DFT results

compound  symmetry  system  functional  result
SrRu2O8  R-3  (01-12) surface, ending in O over O, Ru, O, O and Sr  DFT-r2SCAN  local moment on the ruthenium atoms nearest the surface 0.22 Bohr magnetons
NaLa2IrO6  P21/c  (010) surface, ending in O over O and La  DFT-r2SCAN  local moment on the iridium atoms nearest the surface 0.73 Bohr magnetons